First-principles data

Crystal  Space group  System  Theory  Remark  Result
ordered CdS0.4Se0.4Te0.2  R3m  -  DFT (LDA)  -  volume 21.8 Å³/atom
SbRh3  Pm-3m  under biaxial strain of -1.2% in the (001) plane  WC+SOC  -  density of states within about 0.2 eV of the Fermi level 0.597 states/eV per atom; mean Fermi velocity 3.174 10⁵ m/s
aluminium niobate (AlNbO4)  P2/c  -  DFT-r2SCAN  -  mean distance from the Nb site to its 6 nearest neighbours 2.004 Å
Ir2Te  P63/mmc  -  HISS  -  calculated band gap 0.00 eV
Pt2NiCuAl2  R3m  -  PET-OMat-S (machine-learned potential)  -  formation energy -0.42 eV/atom
rubidium hydrogen sulfide (RbHS)  Cmcm  P = 3 GPa  DFT-r2SCAN  -  calculated smallest direct gap 3.856 eV
Fr2SnCl4  I4/mmm  in the Fr2GeCl4 lattice  DFT-r2SCAN  doubtful  lowest optical phonon at the zone centre (negative if imaginary) 31.27 cm⁻¹; mean electronic relative permittivity 4.304; long-wavelength refractive index (mean over directions) 2.075
sodium tetrathioarsenate (Na3AsS4)  Pmn21  -  DFT-PBEsol  -  volume 26.9 Å³/atom
Pb6SiO8  F-43m  -  MACE-MPA-0 (machine-learned potential)  -  volume 21.0 Å³/atom
CaAgSb  F-43m  -  PET-OMat-S (machine-learned potential)  -  bulk modulus 49 GPa
MoRu7  P-6m2  -  SevenNet-0 (machine-learned potential)  -  volume 14.3 Å³/atom
TaNbSi  Fmmm  -  DFT-PBEsol  -  bulk modulus 215 GPa
PbHgSTe  Pmm2  on the lattice of CdHgSTe  DFT-r2SCAN  -  calculated band gap 0.73 eV
Ag4S3  I41/amd  -  DFT-r2SCAN  without LO-TO splitting  highest zone-center phonon frequency 356 cm-1
BaSrCaWO6  Cm  -  DFT-r2SCAN  -  volume 14.4 Å³/atom
CsNaLa2O4  P-6m2  -  DFT (LDA)  doubtful: it includes the strain energy of another functional's geometry  formation energy -2.86 eV/atom